Within r2SCAN+rVV10, Ti5Co6Mo (Cmmm, #65) is found to have a ΔHf of -0.35 eV/atom.

Within MS2, HgPbCs2Cl6 (Fm-3m, #225) (remark: doubtful: it includes the strain energy of another functional's geometry) is found to have a ΔHf of -1.43 eV/atom.

RuRbCs2F6 (I4/m, #87) was studied in r2SCAN (remark: doubtful: it includes the strain energy of another functional's geometry), where its ΔHf equals -2.62 eV/atom.

Within r2SCAN+rVV10, Sn2CuAg2 (I4mm, #107) is found to have a ΔHf of 0.12 eV/atom.

Within PBEsol, Li3TaSe4 (I-42m) is found to have a ΔHf of -0.95 eV/atom.

Within PET-OMat-S (machine-learned potential), Ag5HfMg4 (P4/mmm, #123) is found to have a ΔHf of -0.19 eV/atom.

Within r2SCAN+rVV10, NiIrPt (P3m1, #156) (remark: doubtful: it includes the strain energy of another functional's geometry) is found to have a ΔHf of 0.07 eV/atom.

Within SCAN+rVV10, ZnAs2 (I4122, #98) is found to have a ΔHf of -0.10 eV/atom. In the lab, ZnAs2 (P21/c) shows a formation enthalpy of -7.6 kcal/mol (298 K).